DFT results

When the initial uptake of tetrakis(dimethylamido)molybdenum with no inhibitor on Mo native oxide (a-MoO3 model, OH density 4.1 nm⁻²) versus a-SiO2 (OH density 4.1 nm⁻²) (p_precursor = 10 Pa) is calculated with transition-state theory on r2SCAN+rVV10 (no better than guessing on published processes) (remark: this method missed its lab check on sticking probabilities; first steps on ideal surfaces, not a film's selectivity; one patch of a glass that a learned potential made; the slab has a lower form; this approach missed its lab check on selectivity; uptake on SiO2 may be too high; uptake on oxidised Mo may be too high), the orders of magnitude in uptake-rate ratio, oxidized Mo over SiO2, at 150 °C is 0.0, the orders of magnitude in uptake-rate ratio, oxidized Mo over SiO2, at 250 °C is 0.0 and the orders of magnitude in uptake-rate ratio, oxidized Mo over SiO2, at 350 °C is 0.0.